Calculated properties

Compound, Space group, Case, Functional, Average Al–O bond length over 3 bonds to the defect Al [Å]
cubic Y2O3, Ia-3, "Al on Y's site next to Hf on Y's site, charge 0, C1 symmetry", HSE06 at r2SCAN's lattice, 1.826